According to HISS, N_O in amorphous Ga-Zn oxide (Ga:Zn = 5:1) (site: O, original coordination: 2 Ga (1.81, 1.84 Å) + 1 Zn (2.08 Å), Fermi level: CBM, reference states: ½N₂ and ½O₂) (remark: a learned potential made the glass; not checked against measurements, and a related check on crystals missed; one site in one model) has an E_form, charge state +1 of 7.17 eV and an E_form, charge state -1 of 2.99 eV.
According to r2SCAN+rVV10//rev-vdW-DF2, atomic N adsorbed on Rh(111) precovered with 4.0 NH per nm² (1.01 nm² cell) (remark: the same calculation in rev-vdW-DF2 missed its lab check on clean surfaces; the slab's lower magnetic state isn't used) has a ΔEf [NH₃(g)/H₂(g) reference] of 0.50 eV and a ΔE_ads relative to the clean surface (positive = weaker adsorption) of 0.16 eV.
According to r²SCAN, oxygen vacancy, low-density amorphous InGaZnO₄, 5.53 g/cc (mean over sites, Fermi level at the conduction band minimum, against ½O₂) (remark: a learned potential made the glass; not checked against measurements) has an E_form, charge state +2 of 3.30 eV.
According to rev-vdW-DF2, Ru(CO)₂_ads on ruthenium (101̄1) (remark: this method missed its lab check) has a formation energy w.r.t. Ru(s) + CH₄(g) + H₂O(g) + H₂(g) of 2.07 eV.
According to rev-vdW-DF2, SiClOH adsorbed on Ru/Si-terminated CsCl-type RuSi(110) (remark: this method missed its lab check) has an E_f (vs. H₂O(g), SiH₄(g), HCl(g), H₂(g)) of -2.75 eV.
According to optB88-vdW//rev-vdW-DF2, adsorbed H atom on O-precovered Mo(110), O precoverage 11.4 × 10¹⁴ cm⁻² (simulation cell of 1.75 nm² in the surface plane) (remark: the same calculation in rev-vdW-DF2 missed its lab check on clean surfaces; the layer has a lower arrangement that the search missed) has a formation energy referenced to gas-phase H₂ of -0.40 eV.
At the r2SCAN+rVV10//rev-vdW-DF2 level, SiBrCl₂ on Si-terminated C54-TiSi₂(111) (remark: the same calculation in rev-vdW-DF2 missed its lab check) shows an E_f (vs. HCl(g), SiH₄(g), HBr(g), H₂(g)) of -3.30 eV.
According to HISS, near-interface N vacancy in Si₄O₅N₂/Si(001) (2.1 Å into a-Si₄O₅N₂ from interface 1, 3 Si neighbors, EF = E_VBM(Si), N₂ molecule reference) (remark: one site in one model; the defect moves or rebonds away from this site; not checked against measurements) has an E_form(q = +1) of 3.12 eV.
According to rev-vdW-DF2, AlCpCl adsorbed on Al-terminated Al3Ta(110) (remark: this method missed its lab check) has a formation energy w.r.t. Al(s) + CH₄(g) + HCl(g) + H₂(g) of 3.30 eV.
According to optB88-vdW//rev-vdW-DF2, PO on Si-terminated Mo₃Si(110) (remark: the same calculation in rev-vdW-DF2 missed its lab check) has a ΔE_form with H₂O, PH₃ and H₂ gases as the energy reference of -1.27 eV.
According to optB88-vdW//rev-vdW-DF2, NH on Al/Ni-terminated NiAl(110) in the presence of preadsorbed oxygen (10.7 × 10¹⁴ atoms/cm²) (simulation cell of 0.94 nm² in the surface plane) (remark: the same calculation in rev-vdW-DF2 missed its lab check on clean surfaces; the surface itself rearranges; the layer rearranges into a higher form than its reference, and a lower one may exist) has a ΔEf [NH₃(g)/H₂(g) reference] of -0.32 eV and a ΔE_ads relative to the clean surface (positive = weaker adsorption) of 0.10 eV.
At the r²SCAN level, one added water molecule (whole or as two hydroxyls) in amorphous In-Ga oxide (In:Ga = 1:2) (at a site beside a void where it rests at charge 0 as two hydroxyls, with O bonded to Ga at 1.97 Å, In at 2.20 Å, In at 2.64 Å, and O bonded to Ga at 1.90 Å, Ga at 1.97 Å, Fermi level at the conduction band minimum, against water vapour) (remark: a learned potential made the glass; not checked against measurements, and a related check on crystals missed; without dispersion; one site in one model) shows an E_form, charge state 0 of -1.12 eV.
At the RPBE//rev-vdW-DF2 level, Si(CH3)(OC(CH3)(CHC(CH3)(O))) adsorbed on Cu(111) (remark: the same calculation in rev-vdW-DF2 missed its lab check) shows an E_f (vs. CH₄(g), SiH₄(g), H₂O(g), H₂(g)) of 7.18 eV.
According to RPBE//rev-vdW-DF2, Pt(CO)₂ on the silicon-terminated PtSi(011) surface, Miller index referred to axes b < a < c (remark: the same calculation in rev-vdW-DF2 missed its lab check) has a formation energy w.r.t. Pt(s) + CH₄(g) + H₂O(g) + H₂(g) of 3.25 eV.
According to HISS, F on O's site in amorphous In-Ga oxide (In:Ga = 1:1) (at an O site originally bonded to Ga at 1.82 Å, In at 2.03 Å, Ga at 2.11 Å, Fermi level at the conduction band minimum, against ½F2 and ½O2) (remark: a learned potential made the glass; not checked against measurements; one site in one model) has an E_form, charge state +1 of -0.53 eV.
According to HSE, self-trapped holes (a peroxide at charge +2) in amorphous In-Ga-Zn oxide (In:Ga:Zn = 2:1:2) (on atoms within a few Å of an O site at the top of the valence band, originally bonded to In at 2.06 Å, In at 2.08 Å, Zn at 2.09 Å, Zn at 2.20 Å, Fermi level at the conduction band minimum, against the perfect film) (remark: a learned potential made the glass; not checked against measurements, and a related check on crystals missed; a single hole may be bound too weakly; one site in one model; a lower form of another sort isn't counted) has an E_form, charge state +1 of 1.87 eV.
According to HISS, V_Si near the fully strained Si₀.₇₅Ge₀.₂₅/Si(001) heterointerface (2.0 Å into the Si from interface 1, at a site bonded to 4 Si, Fermi level at the VBM of Si0.75Ge0.25, against Si) (remark: one site in one model; a nearby site is lower; a lower state of another sort isn't counted; not checked against measurements) has an E_form(q = +2) of 4.72 eV, an E_form(q = +1) of 4.56 eV, an E_form(q = 0) of 4.73 eV and an E_form(q = -1) of 5.33 eV.
According to r2SCAN+rVV10//rev-vdW-DF2, Sc(CH3NC(CH3)NCH2) adsorbed on Sc/Si-terminated ScSi(010) (axes c < a < b) (remark: the same calculation in rev-vdW-DF2 missed its lab check) has a formation energy w.r.t. Sc(s) + CH₄(g) + NH₃(g) + H₂(g) of 3.35 eV.
According to HSE, interstitial-type H defect near the boundary of non-crystalline HfO₂ on non-crystalline In₃GaZn₂O₈ (distance to interface 1 = 3.0 Å, in a-In₃GaZn₂O₈, CN(O) = 1 at q = +1, CN(Hf) = 1 and CN(Zn) = 1 at q = -1, EF - E_VBM(a-In₃GaZn₂O₈) = 0, μ referenced to H₂ molecules) (remark: one site in one model; not checked against measurements) has an E_form(q = +1) of -2.94 eV and an E_form(q = 0) of 2.39 eV.
According to rev-vdW-DF2, NHN_ads on nickel (111) (remark: this method missed its lab check) has a ΔEf [NH₃(g)/H₂(g) reference] of 1.71 eV.
According to r²SCAN, N_O in amorphous In-Zn oxide (In:Zn = 1:3) (site: O, original neighbors: Zn 1.95 Å, Zn 1.98 Å, Zn 2.01 Å, In 2.22 Å, Fermi level: CBM, reference states: ½N₂ and ½O₂) (remark: a learned potential made the glass; not checked against measurements, and a related check on crystals missed; one site in one model; the holes would rather be in the valence band) has an E_form, charge state +1 of 5.60 eV.
According to HSE, an N vacancy in the near-interface region of Si₃N₄ on polar-face Al₀.₂₅Ga₀.₇₅N (a-Si₃N₄/Al₀.₂₅Ga₀.₇₅N(0001̄) N-face, interface 2, 4.0 Å into the a-Si₃N₄, site bonded to 3 Si, EF = E_VBM(Al₀.₂₅Ga₀.₇₅N), N₂ molecule reference) (remark: one site in one model; the defect moves or rebonds away from this site; not checked against measurements) has an E_form(q = -1) of 5.71 eV.
According to r2SCAN+rVV10//rev-vdW-DF2, AlH(EtCp) adsorbed on Al-terminated RuAl(100) (remark: the same calculation in rev-vdW-DF2 missed its lab check) has a formation energy relative to Al(s), CH₄(g) and H₂(g) of 6.89 eV.
At the r2SCAN+rVV10//rev-vdW-DF2 level, Ni(dmap) adsorbed on Si-terminated NiSi2(111) (dmap: 1-dimethylamino-2-propoxide) (remark: the same calculation in rev-vdW-DF2 missed its lab check) shows a formation energy (reference states: Ni(s), CH₄(g), H₂O(g), NH₃(g), H₂(g)) of 2.54 eV.